Simulation summary

EuMgRh in P-62m by r²SCAN → net magnetic moment 2.32 μB/atom
Ti4NiSb2 in I4/mcm by r²SCAN → net magnetic moment 0.00 μB/atom
GdCdGa in P-62m by r²SCAN → net magnetic moment 0.00 μB/atom
TlBaPuCl6 in Cc by r2SCAN+U → net magnetic moment 0.56 μB/atom
Na3Sc2MoO6 in C2/m by r2SCAN+U → net magnetic moment 0.00 μB/atom
RbBiCuBr6 in P1 by r2SCAN+rVV10 → net magnetic moment 0.00 μB/atom
ZrNbZn17 in R3m by r²SCAN → net magnetic moment 0.00 μB/atom
KMnVCl6 in P312 by r2SCAN+U+rVV10 → net magnetic moment 0.78 μB/atom
LiGdCu2F8 in I422 by r2SCAN+U → net magnetic moment 0.42 μB/atom
Sr3InCrO6 in R-3c by r2SCAN+U → net magnetic moment 0.00 μB/atom
C16H28Co2N2O22P4 in P-1 by r2SCAN+rVV10 → net magnetic moment 0.00 μB/atom
Ti4Mn3Ga in P4/mmm by r²SCAN → net magnetic moment 0.19 μB/atom